DFT results

crystal	space group	system	method	result
Pb3CdSn2S6	Cmmm	-	r2SCAN meta-GGA	volume 25 Å3/atom
Pb₃Cd₃Sb₂WO₁₄	P321	-	CHGNet 0.3.0 (machine-learned potential)	lowest optical phonon frequency at Γ (imaginary shown as negative) -50.96 cm^-1
TiMoSe4	Pmma	-	PBE+D3(BJ)	volume 20 Å3/atom
ordered Sn₀.₂₅Si₀.₇₅O₂	Cmmm	shear strain of +3.38% between the [010] and [001] directions	r2SCAN meta-GGA	m_h* (harmonic average over directions) 1.366 m_e; ΔE vs. the undeformed cell 4.125 meV atom⁻¹; shearing stress (τ) 4.432 GPa